DFT results

TlInCd2F4Cl2 [I4mm, #107], under 2 GPa pressure; r²SCAN+SOC; volume 20.2 Å³/atom
Heusler MnFe2Si, [001] axis strained uniaxially by -0.75%; LDA; density of states within about 0.2 eV of the Fermi level 1.026 states/eV per atom; mean Fermi velocity 1.316 10⁵ m/s; spin polarisation near the Fermi level 95.24 %; largest spin moment on one atom 2.271 μB